First-principles data

Si₄O₅N₂/Si(001), Si atom (bonded to 2 O at 1.63 to 1.64 Å, 1 N at 1.72 Å and 1 Si at 2.52 Å; 1.4 Å from the defect's centre; 3.7 Å into the amorphous Si4O5N2 from the interface) at an O vacancy (charge 0; 4.8 Å into the amorphous Si4O5N2 from the interface) in a stack
functional: PBEsol ΔSCF on HSE06 geometries
remark: atoms' shifts narrowly missed their lab check; one small model of the interface; the frozen core made Si's shifts 12% too large in test molecules; includes this model's interface dipole
core-level Si 2p binding-energy shift (relative to the mean line inside the Si without the defect): 2.70 eV
initial-state part of the Si 2p shift (relative to the mean line inside the Si without the defect): 1.25 eV
final-state (screening) part of the Si 2p shift (relative to the mean line inside the Si without the defect): 1.45 eV

amorphous WO3 with 4.1 OH per nm² (a model of tungsten's native oxide) versus amorphous SiO2 with 4.1 OH per nm², initial uptake of bis(cyclopentadienyl)ruthenium with no inhibitor, precursor at 10 Pa
functional: transition-state theory on rev-vdW-DF2//r2SCAN+rVV10 (no better than guessing on published processes)
remark: this method missed its lab check on sticking probabilities; first steps on ideal surfaces, not a film's selectivity; one patch of a glass that a learned potential made; the slab has a lower form; this approach missed its lab check on selectivity; uptake on oxidised W is rough
log10 of the uptake rate on oxidised W over that on SiO2 (150 °C): 10.3
log10 of the uptake rate on oxidised W over that on SiO2 (250 °C): 7.5
log10 of the uptake rate on oxidised W over that on SiO2 (350 °C): 5.6